crystal	symmetry	system	functional	magnetic moment of Cr (at the transition state) [μB]
MoN	Pnma	Cr migration by the vacancy mechanism, on Mo's site, paired with a vacancy of Mo, axes b < c < a	RPBE on r²SCAN geometries	1.00